Relaxed structures from a DFT study of TaCl5 adsorbed on bare Ta(110)

They can include metastable forms and reference structures, such as a clean host or a free molecule. Learned potentials proposed many of the starting structures, and made any amorphous part.

A slab (Cl5Ta65), relaxed in r2SCAN+rVV10 with the first 32 atoms held:
70
Lattice="11.4097 0 0 -3.8032 10.7572 0 0 0 28" pbc="T T F"
Ta 0.951 1.345 5
Ta 3.803 1.345 5
Ta 6.656 1.345 5
Ta 9.508 1.345 5
Ta 0 4.034 5
Ta 2.852 4.034 5
Ta 5.705 4.034 5
Ta 8.557 4.034 5
Ta -0.951 6.723 5
Ta 1.902 6.723 5
Ta 4.754 6.723 5
Ta 7.606 6.723 5
Ta -1.902 9.412 5
Ta 0.951 9.412 5
Ta 3.803 9.412 5
Ta 6.656 9.412 5
Ta 0 0 7.329
Ta 2.852 0 7.329
Ta 5.705 0 7.329
Ta 8.557 0 7.329
Ta -0.951 2.689 7.329
Ta 1.902 2.689 7.329
Ta 4.754 2.689 7.329
Ta 7.606 2.689 7.329
Ta -1.902 5.379 7.329
Ta 0.951 5.379 7.329
Ta 3.803 5.379 7.329
Ta 6.656 5.379 7.329
Ta -2.852 8.068 7.329
Ta 0 8.068 7.329
Ta 2.852 8.068 7.329
Ta 5.705 8.068 7.329
Ta 0.956 1.346 9.638
Ta 6.649 1.341 9.62
Ta 9.526 1.354 9.646
Ta 2.841 4.036 9.643
Ta -0.953 6.732 9.576
Ta 1.89 6.717 9.617
Ta 4.743 6.732 9.647
Ta 7.598 6.725 9.642
Ta -1.912 9.412 9.621
Ta 6.659 9.417 9.647
Ta 3.797 1.362 9.671
Ta -0.01 4.031 9.652
Ta 5.701 4.044 9.699
Ta 8.546 4.043 9.657
Ta 0.946 9.419 9.657
Ta 3.818 9.407 9.665
Ta -0.879 2.645 11.918
Ta 1.824 2.723 11.852
Ta 7.668 2.695 11.941
Ta 0.939 5.412 11.886
Ta 3.711 5.432 11.912
Ta -1.828 5.503 11.892
Ta -0.061 8.034 11.863
Ta 2.809 8.015 11.894
Ta 5.733 8.046 11.854
Ta 8.534 8.083 11.862
Ta 1.852 10.684 11.88
Ta -3.761 10.753 11.904
Ta -0.997 10.753 11.919
Ta 8.627 0.038 11.954
Ta 4.821 2.677 12.046
Ta 6.647 5.449 12.009
Cl 8.391 4.343 13.728
Cl 5.024 4.588 13.845
Cl 3.399 9.626 13.814
Cl 4.205 0.915 13.902
Ta 6.724 1.32 13.992
Cl 6.9 2.363 16.055

A slab (Cl5Ta65), relaxed in r2SCAN+rVV10 with the first 32 atoms held:
70
Lattice="11.4097 0 0 -3.8032 10.7572 0 0 0 28" pbc="T T F"
Ta 0.951 1.345 5
Ta 3.803 1.345 5
Ta 6.656 1.345 5
Ta 9.508 1.345 5
Ta 0 4.034 5
Ta 2.852 4.034 5
Ta 5.705 4.034 5
Ta 8.557 4.034 5
Ta -0.951 6.723 5
Ta 1.902 6.723 5
Ta 4.754 6.723 5
Ta 7.606 6.723 5
Ta -1.902 9.412 5
Ta 0.951 9.412 5
Ta 3.803 9.412 5
Ta 6.656 9.412 5
Ta 0 0 7.329
Ta 2.852 0 7.329
Ta 5.705 0 7.329
Ta 8.557 0 7.329
Ta -0.951 2.689 7.329
Ta 1.902 2.689 7.329
Ta 4.754 2.689 7.329
Ta 7.606 2.689 7.329
Ta -1.902 5.379 7.329
Ta 0.951 5.379 7.329
Ta 3.803 5.379 7.329
Ta 6.656 5.379 7.329
Ta -2.852 8.068 7.329
Ta 0 8.068 7.329
Ta 2.852 8.068 7.329
Ta 5.705 8.068 7.329
Ta 0.955 1.337 9.645
Ta 9.5 1.346 9.625
Ta 3.806 1.355 9.608
Ta 8.55 4.017 9.631
Ta -0.956 6.717 9.633
Ta 1.875 6.698 9.61
Ta 7.61 6.721 9.6
Ta 3.821 9.447 9.606
Ta 6.67 9.425 9.622
Ta 6.644 1.341 9.678
Ta -0.002 4.04 9.663
Ta 2.871 4.042 9.686
Ta 5.7 4.028 9.696
Ta 4.768 6.701 9.68
Ta -1.913 9.417 9.663
Ta 0.954 9.426 9.654
Ta 2.872 8.119 11.747
Ta 11.362 0.016 11.89
Ta 2.878 0.114 11.887
Ta 8.549 0.059 11.876
Ta 4.725 2.591 11.928
Ta 7.634 2.646 11.897
Ta 1.884 2.698 11.855
Ta 10.431 2.66 11.887
Ta -1.872 5.344 11.856
Ta 6.767 5.409 11.906
Ta -0.045 8.037 11.937
Ta 8.47 7.98 11.922
Ta 5.797 8.097 11.897
Ta 0.915 5.438 11.982
Ta 3.797 5.362 12.109
Ta 1.898 10.669 12.199
Cl -1.789 9.349 13.695
Cl 5.528 4.168 13.756
Cl 4.385 7.395 13.855
Ta 1.684 7.764 13.965
Cl 2.018 5.322 14.317
Cl 1.723 10.069 14.72

A slab (Cl5Ta65), relaxed in rev-vdW-DF2 with the first 32 atoms held:
70
Lattice="11.4314 0 0 -3.8105 10.7776 0 0 0 28.0532" pbc="T T F"
Ta 0.953 1.348 5.01
Ta 3.81 1.348 5.01
Ta 6.669 1.348 5.01
Ta 9.526 1.348 5.01
Ta 0 4.042 5.01
Ta 2.857 4.042 5.01
Ta 5.716 4.042 5.01
Ta 8.573 4.042 5.01
Ta -0.953 6.736 5.01
Ta 1.906 6.736 5.01
Ta 4.763 6.736 5.01
Ta 7.621 6.736 5.01
Ta -1.906 9.43 5.01
Ta 0.953 9.43 5.01
Ta 3.81 9.43 5.01
Ta 6.669 9.43 5.01
Ta 0 0 7.343
Ta 2.857 0 7.343
Ta 5.716 0 7.343
Ta 8.573 0 7.343
Ta -0.953 2.694 7.343
Ta 1.906 2.694 7.343
Ta 4.763 2.694 7.343
Ta 7.621 2.694 7.343
Ta -1.906 5.389 7.343
Ta 0.953 5.389 7.343
Ta 3.81 5.389 7.343
Ta 6.669 5.389 7.343
Ta -2.857 8.083 7.343
Ta 0 8.083 7.343
Ta 2.857 8.083 7.343
Ta 5.716 8.083 7.343
Ta 0.949 1.334 9.642
Ta 9.526 1.347 9.617
Ta 6.673 1.361 9.642
Ta 8.563 4.033 9.642
Ta 6.679 9.439 9.642
Ta 3.811 1.347 9.666
Ta 0.001 4.043 9.671
Ta 2.867 4.03 9.687
Ta 5.71 4.046 9.672
Ta -0.967 6.741 9.687
Ta 1.905 6.736 9.676
Ta 4.778 6.731 9.687
Ta 7.621 6.736 9.666
Ta -1.899 9.427 9.672
Ta 0.943 9.442 9.687
Ta 3.809 9.43 9.671
Ta 2.803 0.049 11.91
Ta 8.602 0.042 11.883
Ta 11.421 0.008 11.911
Ta 5.727 0.075 11.928
Ta 1.894 2.62 11.928
Ta 4.817 2.646 11.91
Ta 7.631 2.687 11.911
Ta 10.45 2.652 11.883
Ta 0.888 5.297 11.919
Ta 6.732 5.354 11.91
Ta 9.46 5.354 11.928
Ta 5.783 8.118 11.928
Ta 8.51 8.119 11.91
Ta 2.923 8.175 11.92
Ta 3.849 5.362 12.006
Ta -0.039 8.11 12.007
Cl 2.435 4.236 13.933
Cl -0.628 6.402 13.934
Cl 4.438 7.07 13.934
Cl 1.374 9.237 13.934
Ta 1.904 6.736 13.971
Cl 1.906 6.737 16.357

A slab (Cl5Ta65), relaxed in vdW-DF2 with the first 32 atoms held:
70
Lattice="11.7143 0 0 -3.9048 11.0444 0 0 0 28.7476" pbc="T T F"
Ta 0.976 1.381 5.134
Ta 3.905 1.381 5.134
Ta 6.834 1.381 5.134
Ta 9.762 1.381 5.134
Ta 0 4.142 5.134
Ta 2.928 4.142 5.134
Ta 5.857 4.142 5.134
Ta 8.786 4.142 5.134
Ta -0.976 6.902 5.134
Ta 1.953 6.902 5.134
Ta 4.881 6.902 5.134
Ta 7.809 6.902 5.134
Ta -1.953 9.663 5.134
Ta 0.976 9.663 5.134
Ta 3.905 9.663 5.134
Ta 6.834 9.663 5.134
Ta 0 0 7.525
Ta 2.928 0 7.525
Ta 5.857 0 7.525
Ta 8.786 0 7.525
Ta -0.976 2.761 7.525
Ta 1.953 2.761 7.525
Ta 4.881 2.761 7.525
Ta 7.809 2.761 7.525
Ta -1.953 5.523 7.525
Ta 0.976 5.523 7.525
Ta 3.905 5.523 7.525
Ta 6.834 5.523 7.525
Ta -2.928 8.283 7.525
Ta 0 8.283 7.525
Ta 2.928 8.283 7.525
Ta 5.857 8.283 7.525
Ta 0.971 1.369 9.881
Ta 3.905 1.38 9.901
Ta 6.839 1.392 9.881
Ta 9.762 1.381 9.853
Ta 0.002 4.144 9.907
Ta 2.937 4.13 9.935
Ta 5.853 4.145 9.907
Ta 8.777 4.133 9.881
Ta -0.99 6.906 9.935
Ta 1.952 6.903 9.909
Ta 4.896 6.899 9.935
Ta 7.81 6.903 9.901
Ta -1.948 9.661 9.907
Ta 0.968 9.676 9.935
Ta 3.903 9.662 9.907
Ta 6.842 9.674 9.881
Ta 8.813 0.04 12.167
Ta 11.704 0.008 12.198
Ta 2.868 0.056 12.189
Ta 5.877 0.082 12.226
Ta 1.932 2.679 12.226
Ta 4.941 2.705 12.189
Ta 10.711 2.721 12.167
Ta 7.82 2.753 12.199
Ta 0.917 5.439 12.2
Ta 6.906 5.484 12.189
Ta 9.692 5.477 12.226
Ta 5.928 8.329 12.226
Ta 8.713 8.322 12.189
Ta 2.988 8.367 12.201
Ta 3.952 5.489 12.285
Ta -0.047 8.316 12.286
Cl 2.527 4.313 14.346
Cl -0.681 6.581 14.347
Ta 1.952 6.903 14.322
Cl 4.585 7.225 14.347
Cl 1.376 9.494 14.347
Cl 1.953 6.904 16.761

A slab (Cl5Ta65), relaxed in rev-vdW-DF2 with the first 32 atoms held:
70
Lattice="11.4314 0 0 -3.8105 10.7776 0 0 0 28.0532" pbc="T T F"
Ta 0.953 1.348 5.01
Ta 3.81 1.348 5.01
Ta 6.669 1.348 5.01
Ta 9.526 1.348 5.01
Ta 0 4.042 5.01
Ta 2.857 4.042 5.01
Ta 5.716 4.042 5.01
Ta 8.573 4.042 5.01
Ta -0.953 6.736 5.01
Ta 1.906 6.736 5.01
Ta 4.763 6.736 5.01
Ta 7.621 6.736 5.01
Ta -1.906 9.43 5.01
Ta 0.953 9.43 5.01
Ta 3.81 9.43 5.01
Ta 6.669 9.43 5.01
Ta 0 0 7.343
Ta 2.857 0 7.343
Ta 5.716 0 7.343
Ta 8.573 0 7.343
Ta -0.953 2.694 7.343
Ta 1.906 2.694 7.343
Ta 4.763 2.694 7.343
Ta 7.621 2.694 7.343
Ta -1.906 5.389 7.343
Ta 0.953 5.389 7.343
Ta 3.81 5.389 7.343
Ta 6.669 5.389 7.343
Ta -2.857 8.083 7.343
Ta 0 8.083 7.343
Ta 2.857 8.083 7.343
Ta 5.716 8.083 7.343
Ta 0.952 1.35 9.631
Ta -0.003 4.018 9.642
Ta 5.718 4.022 9.617
Ta 7.626 6.76 9.63
Ta 3.814 9.448 9.643
Ta 6.681 1.348 9.659
Ta 9.527 1.345 9.661
Ta 3.825 1.356 9.653
Ta 8.591 4.031 9.652
Ta 2.857 4.052 9.73
Ta -0.938 6.724 9.715
Ta 1.898 6.729 9.705
Ta 4.733 6.744 9.653
Ta -1.912 9.434 9.665
Ta 0.949 9.428 9.674
Ta 6.656 9.447 9.686
Ta 6.634 5.313 11.796
Ta 5.701 0.016 11.898
Ta 8.512 0.043 11.899
Ta 0.007 0.067 11.933
Ta -0.918 2.682 11.92
Ta 4.859 2.669 11.927
Ta 7.678 2.678 11.931
Ta 0.926 5.282 11.898
Ta -2.84 8.135 11.905
Ta 2.863 8.172 11.945
Ta -0.928 10.774 11.869
Ta 1.875 2.644 11.979
Ta 9.498 5.33 12.002
Ta 3.832 5.465 12.031
Ta -0.012 8.106 11.974
Ta 5.628 8.063 11.965
Cl 3.409 3.627 13.808
Cl 1.654 6.859 13.782
Cl 7.062 9.1 13.882
Ta 7.215 6.532 14
Cl -1.759 6.962 14.029
Cl 6.022 5.474 15.664

A slab (Cl5Ta65), relaxed in vdW-DF2 with the first 32 atoms held:
70
Lattice="11.7143 0 0 -3.9048 11.0444 0 0 0 28.7476" pbc="T T F"
Ta 0.976 1.381 5.134
Ta 3.905 1.381 5.134
Ta 6.834 1.381 5.134
Ta 9.762 1.381 5.134
Ta 0 4.142 5.134
Ta 2.928 4.142 5.134
Ta 5.857 4.142 5.134
Ta 8.786 4.142 5.134
Ta -0.976 6.902 5.134
Ta 1.953 6.902 5.134
Ta 4.881 6.902 5.134
Ta 7.809 6.902 5.134
Ta -1.953 9.663 5.134
Ta 0.976 9.663 5.134
Ta 3.905 9.663 5.134
Ta 6.834 9.663 5.134
Ta 0 0 7.525
Ta 2.928 0 7.525
Ta 5.857 0 7.525
Ta 8.786 0 7.525
Ta -0.976 2.761 7.525
Ta 1.953 2.761 7.525
Ta 4.881 2.761 7.525
Ta 7.809 2.761 7.525
Ta -1.953 5.523 7.525
Ta 0.976 5.523 7.525
Ta 3.905 5.523 7.525
Ta 6.834 5.523 7.525
Ta -2.928 8.283 7.525
Ta 0 8.283 7.525
Ta 2.928 8.283 7.525
Ta 5.857 8.283 7.525
Ta 5.849 4.11 9.841
Ta 0.972 1.385 9.862
Ta 3.915 1.393 9.894
Ta 6.849 1.378 9.895
Ta 9.767 1.379 9.899
Ta -0.003 4.125 9.886
Ta 8.8 4.13 9.888
Ta 4.859 6.905 9.891
Ta 7.825 6.934 9.876
Ta -1.961 9.668 9.897
Ta 0.974 9.67 9.898
Ta 3.913 9.672 9.891
Ta 6.833 9.677 9.935
Ta 2.921 4.155 9.97
Ta -0.971 6.889 9.954
Ta 1.948 6.895 9.953
Ta 6.803 5.436 12.086
Ta 5.841 0.032 12.178
Ta 8.729 0.035 12.177
Ta 0.025 0.077 12.22
Ta 4.992 2.735 12.213
Ta 7.862 2.731 12.213
Ta -0.943 2.765 12.206
Ta 0.928 5.428 12.201
Ta -2.891 8.324 12.225
Ta -0.024 8.352 12.199
Ta 2.952 8.356 12.248
Ta -0.958 11.033 12.158
Ta 1.897 2.708 12.254
Ta 9.714 5.464 12.308
Ta 3.958 5.605 12.308
Ta 5.769 8.251 12.273
Cl 3.45 3.721 14.155
Cl 1.493 7.143 14.157
Cl 7.211 9.368 14.304
Ta 7.14 6.658 14.415
Cl -2.083 6.976 14.587
Cl 5.776 5.671 16.042
